LDA (VWN) gives A15 V₃Ge (Pm3̄n, no. 223) a density of states within about 0.2 eV of the Fermi level of 1.508 states/eV per atom. AM05 predicts that tin monosulfide (P6̄m2, no. 187) has a density of states within about 0.2 eV of the Fermi level of 0.258 states/eV per atom and a mean Fermi velocity of 7.160 10⁵ m/s. DFT-r2SCAN predicts that MnFeSb (P6̄2m, no. 189) has a density of states within about 0.2 eV of the Fermi level of 0.687 states/eV per atom, a spin polarisation near the Fermi level of -33.03 % and a largest spin moment on one atom of 3.704 μB. AM05 predicts that YSc₂N₃ (I4/mmm, no. 139) (under biaxial strain of -2.25% in the (110) plane) has a density of states within about 0.2 eV of the Fermi level of 0.032 states/eV per atom, an energy relative to the unstrained cell of 18.36 meV/atom and a mean in-plane stress, positive in tension of -11.06 GPa. WC gives a sheet of NbS2 a density of states within about 0.2 eV of the Fermi level of 0.866 states/eV per atom and a mean in-plane Young's modulus of the sheet of 93.28 N/m. DFT-r2SCAN predicts that Ag₂CuPb (P6̄m2, no. 187) (under 4 GPa) has a density of states within about 0.2 eV of the Fermi level of 0.322 states/eV per atom. DFT-PBE gives Zr₂NbO₆ (P3̄m1, no. 164) (under biaxial strain of +3% in the (0001) plane) a density of states within about 0.2 eV of the Fermi level of 0.657 states/eV per atom and a mean in-plane stress, positive in tension of 7.252 GPa. optB88-vdW gives a sheet of WMoTe2S2 (+4.8% biaxial strain in its plane) a density of states within about 0.2 eV of the Fermi level of 0.328 states/eV per atom, an energy relative to the unstrained cell of 56.59 meV/atom and a mean in-plane stress, positive in tension of 4.871 N/m. r²SCAN+SOC predicts that ZnCuS₂ (P4/nmm, no. 129) (under 2 GPa) has a density of states within about 0.2 eV of the Fermi level of 0.358 states/eV per atom. vdW-DF-cx predicts that SnGeSe₄ (P2/m, no. 10) (+3% biaxial strain parallel to (100), zero out-of-plane strain) (remark: doubtful) has a density of states within about 0.2 eV of the Fermi level of 0.171 states/eV per atom. RPBE gives Hf2Y (R-3m) a density of states within about 0.2 eV of the Fermi level of 1.183 states/eV per atom and a mean Fermi velocity of 2.972 10⁵ m/s. DFT-PBE predicts that Ca2ZrFeO6 (Fm-3m) has a density of states within about 0.2 eV of the Fermi level of 0.350 states/eV per atom, a spin polarisation near the Fermi level of -100 % and a largest spin moment on one atom of 1.676 μB. DFT-PBEsol predicts that Hf₂ZrSe₄Te₂ (C2/m, no. 12) (under biaxial strain of +3.6% in the (100) plane) (remark: doubtful) has a density of states within about 0.2 eV of the Fermi level of 0.136 states/eV per atom. DFT-PBE predicts that tungsten phosphide (P6̄m2, no. 187) (ε_[112̄0] = -2%, uniaxial) has a density of states within about 0.2 eV of the Fermi level of 0.388 states/eV per atom, a mean Fermi velocity of 6.733 10⁵ m/s, an energy relative to the unstrained cell of 5.404 meV/atom and a uniaxial stress, positive in tension of -5.915 GPa. DFT (LDA) gives TiPtSe₄ (P2/m, no. 10) (under 8 GPa) (remark: doubtful) a density of states within about 0.2 eV of the Fermi level of 0.326 states/eV per atom. r²SCAN+rVV10 gives SnSbF (P6̄m2, no. 187) a density of states within about 0.2 eV of the Fermi level of 0.437 states/eV per atom and a mean Fermi velocity of 7.551 10⁵ m/s. DFT-r2SCAN predicts that VMoN2 (P-6m2) (-1% biaxial strain in the (0001) plane) has a density of states within about 0.2 eV of the Fermi level of 0.515 states/eV per atom, an energy relative to the unstrained cell of 4.127 meV/atom and a mean in-plane stress, positive in tension of -7.166 GPa. DFT-PBE predicts that osmium (P6₃/mmc, no. 194) has a density of states within about 0.2 eV of the Fermi level of 0.602 states/eV per atom, a mean Fermi velocity of 7.680 10⁵ m/s, a Drude plasma energy (mean over directions) of 8.353 eV, a Drude plasma energy (in the basal plane) of 7.869 eV, a Drude plasma energy (along c) of 9.246 eV and a resistivity times mean free path, ρλ (mean over directions) of 5.592 10⁻¹⁶ Ω m². AM05 gives MnCoNi₂ (F4̄3m, no. 216) a density of states within about 0.2 eV of the Fermi level of 1.607 states/eV per atom, a mean Fermi velocity of 1.368 10⁵ m/s, a spin polarisation near the Fermi level of -43.01 % and a largest spin moment on one atom of 2.918 μB. PBE+D3(BJ) predicts that CdMg2CuO4 (Pmm2) (at 6 GPa) has a density of states within about 0.2 eV of the Fermi level of 0.233 states/eV per atom. DFT-r2SCAN predicts that Mn3Ni2AgP3 (Amm2) has a density of states within about 0.2 eV of the Fermi level of 0.657 states/eV per atom, a spin polarisation near the Fermi level of -31.37 % and a largest spin moment on one atom of 3.225 μB. DFT-PBEsol gives CoAgAl₂ (P4mm, no. 99) a density of states within about 0.2 eV of the Fermi level of 0.453 states/eV per atom, a mean Fermi velocity of 4.443 10⁵ m/s, a spin polarisation near the Fermi level of -14.76 % and a largest spin moment on one atom of 0.753 μB. DFT-PBEsol predicts that Co3AgCuIn (P3m1) has a density of states within about 0.2 eV of the Fermi level of 1.441 states/eV per atom, a spin polarisation near the Fermi level of -66.86 % and a largest spin moment on one atom of 1.338 μB. PW91 predicts that rock-salt scandium arsenide (Fm3̄m, no. 225) has a density of states within about 0.2 eV of the Fermi level of 0.131 states/eV per atom. DFT-PBE gives L12 PdCu3 (Pm-3m) (on the lattice of AuCu3) a density of states within about 0.2 eV of the Fermi level of 0.366 states/eV per atom. PBE+D3(BJ) gives ZrMoS₄ (P6̄m2, no. 187) (lattice fixed to that of TiMoS₄) (remark: doubtful) a density of states within about 0.2 eV of the Fermi level of 0.164 states/eV per atom. DFT-PBEsol predicts that Pd₂Ni₂GeSi₃ (Pm, no. 6) has a density of states within about 0.2 eV of the Fermi level of 0.298 states/eV per atom. vdW-DF-cx gives ScGe₂InTe₅ (P3m1, no. 156) (remark: doubtful) a density of states within about 0.2 eV of the Fermi level of 0.142 states/eV per atom. PBE+D3(BJ) predicts that calcium (Im3̄m, no. 229) has a density of states within about 0.2 eV of the Fermi level of 1.445 states/eV per atom, an elastic constant C11 of 17.18 GPa, an elastic constant C12 of 18.67 GPa and an elastic constant C44 of 13.00 GPa. WC gives Ag₃Sn (P6̄m2, no. 187) (under 7.5 GPa) a density of states within about 0.2 eV of the Fermi level of 0.259 states/eV per atom and a mean Fermi velocity of 12.41 10⁵ m/s. DFT-PBEsol gives TaSi (Fm3̄m, no. 225) a density of states within about 0.2 eV of the Fermi level of 0.577 states/eV per atom and a mean Fermi velocity of 6.556 10⁵ m/s. DFT-PBEsol gives AuIn8Sb (C222) (on the lattice of AuSn8Sb) a density of states within about 0.2 eV of the Fermi level of 0.475 states/eV per atom.